formula; system; method; mean static dielectric constant at fixed strain; static relative permittivity εr along the long axis a at constant strain; static dielectric constant along b at fixed strain; clamped static relative permittivity along the polar axis c
Pca2₁ ZrO₂ with 12.5% Tm on cation sites, compensated by vacancies on 3.12% of O sites; zero pressure, one Zr₂₈Tm₄O₆₂ SQS; DFT-PBEsol; 30.8; 23.7; 28.8; 40.0
Pca2₁ HfO₂ with 12.5% Dy on cation sites, compensated by vacancies on 3.12% of O sites; zero pressure, one Hf₂₈Dy₄O₆₂ SQS; r2SCAN+rVV10; 22.0; 19.2; 22.1; 24.7